First-principles data

Calculations on S substituting for Se in Y3Sb2Se in P-3m1 (1 in 4) with r²SCAN yield a unit-cell parameter a of 4.282 Å, a lattice parameter c of 10.45 Å, a ⟨dNN⟩ (dopant site, 6-fold coordination) of 2.916 Å and a volume change per atom of -0.917 %. With r2SCAN+SOC, we obtain for Pt2W in Immm, #71 a V/N of 15.1 Å^3/atom. With HSE06, we obtain for an Ag3LaSb2(10-10) slab in P-3m1, #164 (4.0 Å film) a calculated Eg of 0.00 eV. Calculations on a phosphorus-for-arsenic substitution in Ag3AsS4 in I-42m, #121 (1 in 5) with r2SCAN+D3(BJ)-ATM yield a calculated max. energy gap near EF of 0.864 eV and a calculated HOMO-LUMO gap of 0.864 eV.